First-principles data

When the second TS in the aqueous Ti-O bond-breaking reaction between H₂SO₄ and the Ti(OH)₃-OTi(OH)₃ cluster model of TiO₂ (3 further explicit waters, etchant at 1 mol/L, its parts already together, a path on which the metal first binds the new group; at this point: Ti-O breaks) is calculated with B3LYP-D4/C-PCM, the Ti-O distance (bond to the leaving group) is 2.957 Å and the magnitude of the imaginary frequency is 81 cm-1.
When an extra N atom in amorphous TiSi (mean over cells, without zero-point energy) is calculated with RPBE on rescaled r²SCAN geometries (remark: not checked against measurements; for H in metallic glasses such barriers are mostly above the measured ones; a learned potential made the glass), the activation energy of permeation (per atom, from N2 gas) is 0.54 eV.
We ran HSE06 (relaxed in HSE06) + transition-state theory with r²SCAN prefactors on missing oxygen atom in amorphous In-Ga-Zn oxide with In, Ga and Zn in the atomic ratio 1:3:6 (number of atoms: 154, sample index: 5) (remark: a learned potential made the glass; not checked against measurements) and found that its log10 of the defect's diffusivity in cm²/s (at 100 °C, Fermi level at the conduction band minimum, with trapping at charge 0) is -24.1, its log10 of the defect's diffusivity in cm²/s (at 200 °C, Fermi level at the conduction band minimum, with trapping at charge 0) is -19.3, its log10 of the defect's diffusivity in cm²/s (at 300 °C, Fermi level at the conduction band minimum, with trapping at charge 0) is -16.1 and its log10 of the defect's diffusivity in cm²/s (at 400 °C, Fermi level at the conduction band minimum, with trapping at charge 0) is -13.9.
When the reaction Ti(CH2)(CH3)Cp2* → Ti(CH3)Cp2* + CH2* on Al-terminated Al3Ti(110) is calculated with harmonic transition-state theory on optB88-vdW//rev-vdW-DF2 (remark: the same calculation in rev-vdW-DF2 missed its lab check on barriers; no saddle was found on the path), the log10 of the forward rate constant in s⁻¹ (200 °C) is 9.6, the log10 of the forward rate constant in s⁻¹ (300 °C) is 10.6, the log10 of the forward rate constant in s⁻¹ (400 °C) is 11.4 and the log10 of the backward rate constant in s⁻¹ (300 °C, per site at unit coverages) is 10.4.
When an In atom (neighbours O at 2.12, 2.13, 2.15, 2.19, 2.29 and 2.37 Å; nearest metal Ga at 3.08 Å; 3.29 Å from the defect) at interstitial H (charge 0; as H on metal; nearest metals Zn at 1.7 Å, Zn at 2.0 Å, Ga at 2.7 Å, Zn at 2.9 Å and In at 3.2 Å) in amorphous InGaZnO4 is calculated with r²SCAN (remark: a learned potential made the glass; this method's Ga and In couplings were 30 to 70% too small in two measured radicals; the isotropic part lacks core polarization; this form is never the stable one in HSE06), the isotropic ¹¹⁵In hyperfine coupling is -26.0 MHz, the principal ¹¹⁵In hyperfine value (smallest in size) is -24.8 MHz, the principal ¹¹⁵In hyperfine value (middle in size) is -26.1 MHz and the principal ¹¹⁵In hyperfine value (largest in size) is -27.0 MHz.
When (Ca, Ta)-codoped w-GaN with Ca on 16.7% and Ta on 8.33% of cation sites (zero stress, single Ga₃₆Ca₈Ta₄N₄₈ SQS, monodomain state) is calculated with HSE06 (remark: the same calculation in r2SCAN+rVV10 missed its lab check), the piezoelectric constant d33 is 5.9 pm/V, the piezoelectric constant d31 is -2.7 pm/V, the piezoelectric constant d15 is -4.0 pm/V and the piezoelectric constant d33,f of a clamped film (along c) is 3.72 pm/V.
We ran ωB97M-V//ωB97X-D3(BJ) on gaseous AgS (name: silver monosulfide) and found that its ground-state spin multiplicity is 2.
When an In atom (bonded to 5 O at 2.08 to 2.15 Å) in amorphous In-Ga-Zn-O (In:Ga:Zn = 5:1:6) (melt-quench model no. 1, without defects) is calculated with LAK on r²SCAN geometries (remark: such values missed their lab check, which had only other elements; a learned potential made the glass), the quadrupole coupling C_Q of ¹¹⁵In is 249 MHz.
When CH₂N(CH₂)CHC on Ni-terminated δ-Ni₂Si(100), axes b < a < c is calculated with r²SCAN+rVV10//rev-vdW-DF2 (remark: the same calculation in rev-vdW-DF2 missed its lab check), the formation energy (against CH4(g), NH3(g) and H2(g)) is 6.08 eV.
When the SiCl₂N(C(CH₃)(NCH(CH₃)₂))(CH(CH₃)₂) adsorbate on the Co/Si-terminated CoSi(100) slab is calculated with rev-vdW-DF2, the net Bader charge on the adsorbate is -0.32 e, the work function change on adsorption (one adsorbate per 1.56 nm²) is -0.66 eV and the highest harmonic wavenumber of the adsorbate is 3103 cm-1.
When Mo at the Al position in ordered Sc₀.₁₂₅Al₀.₈₇₅N in Cm (ordered alloy, Wyckoff position 2a, coordinated by 4 N at an average distance of 1.91 Å, chemical potentials referenced to the elemental phases) is calculated with r²SCAN with HSE06 band edges (remark: not checked against measurements), the formation energy with Fermi level in mid gap is 3.97 eV and the most stable charge with Fermi level in mid gap is 1 e.
When S on O's site in monoclinic HfO2 in P21/c (on the O site with 3 Hf neighbours at a mean 2.08 Å, net spin 0 μB at charge +8 and 1 μB at charge +7) is calculated with HISS + one-dimensional multiphonon theory with HSE06 coupling (remark: it has rearranged away from the named sites; the same atoms are lower as another defect; one charge is never the lowest (negative U); an unsure charge correction; the carrier changes its orbital on the way; one vibration describes it poorly; from an extrapolated curve; near or past the s-wave limit, so it only shows fast capture; such values missed their lab check badly, and real capture can be far faster), the direct multiphonon capture cross-section at 300 K (electron capture at charge +8) is 4.8e-13 cm².
When the reaction C4H9S* + H2O → BuSH + OH* at a full inhibitor layer of butanethiol (bound by BuSH + OH* → C4H9S* + H2O; 4.1 per nm²) on amorphous WO3 with 4.1 OH per nm² (a model of tungsten's native oxide) (1.46 nm² cell, gas at 10 Pa) is calculated with transition-state theory on optB88-vdW//r²SCAN+rVV10 (remark: r2SCAN+rVV10 missed its lab check on layers' densities and losses; one patch of a glass that a learned potential made; with estimated vibrations), the Arrhenius activation energy of desorption of the gaseous product (250 °C) is 0.67 eV and the log10 of the rate constant of desorption of the gaseous product in s⁻¹ (250 °C) is 10.0.
We ran DD-RSH-CAM on interstitial W in α-Al2O3 in R-3c (remark: a lower state may be missing; spin-orbit coupling matters here, and is left out; less sure for a partly filled d or f shell; the host's gap may be too wide; the guest may have taken a host atom's site; this method missed its lab check) and found that its transition level above valence band (+5/+4) is 2.91 eV, its transition level below conduction band (+5/+4) is 7.07 eV, its transition level above valence band (+4/+3) is 4.16 eV, its transition level below conduction band (+4/+3) is 5.82 eV, its transition level above valence band (+3/+2) is 6.27 eV and its transition level below conduction band (+3/+2) is 3.71 eV.
We ran HSE06 on Cd at the Ge position in zinc-blende Ge₀.₅Si₀.₅ (remark: a charge may not be stable) and found that its emission width at 300 K (electron capture at charge 0) is 0.21 eV.
We ran optB88-vdW//rev-vdW-DF2 on ring-opening reaction of cyclo[C(C)CCHCHCH]* to adsorbed CCHCHCHCC over Rh(211) (remark: not checked against measurements) and found that its reaction energy (each species adsorbed separately) is -0.44 eV.
We ran RPBE on rescaled rev-vdW-DF2 geometries on B in place of one Ti atom 4.2 Å below the TiN(100) surface (boron relaxes away from the ideal site) (remark: the same calculation in rev-vdW-DF2 missed its lab check on pure metals; run without spin, though it may be magnetic) and found that its substitution energy (B taken from gaseous BH3 minus 3/2 H2, Ti returned to solid Ti) is 2.99 eV.
When the reaction AsH3(g) → AsH2* + H* (dissociative adsorption) at two bonded surface atoms (bare Si and bare Si) on H-terminated Si(110) except at the reaction site (1.25 nm² surface cell) is calculated with transition-state theory on HSE06-D3(BJ)//r²SCAN+rVV10 with a CCSD(T) cluster correction (remark: r2SCAN+rVV10 missed its lab check on barriers), the log10 of the rate of crossing the barrier in s⁻¹ (from the gas at 1 Torr, per free site, 400 °C) is 3.7, the log10 of the rate of crossing the barrier in s⁻¹ (from the gas at 1 Torr, per free site, 600 °C) is 3.5, the log10 of the rate of crossing the barrier in s⁻¹ (from the gas at 1 Torr, per free site, 800 °C) is 3.4, the log10 of the rate of crossing the barrier in s⁻¹ (from the gas at 1 Torr, per free site, 1000 °C) is 3.4, the log10 of the rate constant of crossing the barrier in s⁻¹ (from the adsorbed state, 400 °C) is 8.8 and the log10 of the rate constant of crossing the barrier in s⁻¹ (from the adsorbed state, 600 °C) is 9.8.
We ran CCSD(T)//ωB97X-D3(BJ) on gaseous Os(OH)3 (name: trihydroxoosmium) (remark: not checked against measurements) and found that its vertical ionization energy is 8.15 eV, its adiabatic ionization energy is 7.95 eV and its vertical electron affinity is 1.13 eV.
We ran RPBE//r²SCAN+rVV10 on the reaction H2S → SH* + H* (dissociative adsorption) on fully dehydroxylated α-quartz SiO₂(0001) surface terminated by siloxane bridges (1.44 nm² supercell) (remark: not checked against measurements) and found that its adsorption energy before reaction (negative if bound) is 0.07 eV.
We ran B2GP-PLYP-D3(BJ)//ωB97X-D3(BJ) on gaseous Hthd (name: 2,2,6,6-tetramethyl-3,5-heptanedione (enol)) and found that its vertical ionization energy is 8.77 eV and its adiabatic ionization energy is 8.36 eV.
We ran optB88-vdW//rev-vdW-DF2 on the surface reaction BHBr₂_ads → BHBr_ads + Br_ads on single-crystal Mo(321) (remark: the same calculation in rev-vdW-DF2 missed its lab check) and found that its activation barrier from the adsorbed reactant is 0.01 eV and its energy of the transition state relative to the gas-phase reactant is -2.76 eV.
When the reaction Hf(HCl)(NH2)Cl3* → Hf(NH2)Cl3* + HCl* on Hf/N-terminated HfN(100) is calculated with optB88-vdW//rev-vdW-DF2 (remark: the same calculation in rev-vdW-DF2 missed its lab check; the program warned about an electronic state; freeing the products takes more than this barrier; a reactant or product has no intact minimum), the activation barrier from the adsorbed reactant is 0.22 eV.
We ran RPBE//rev-vdW-DF2 on the reaction Ru(CH3)Cp(CO)2* → Ru(CH2)Cp(CO)2* + H* on Ru(0001) (remark: it probably has a faster way to split) and found that its activation barrier from the adsorbed reactant is 0.40 eV and its energy of the transition state relative to the gas-phase reactant is -0.02 eV.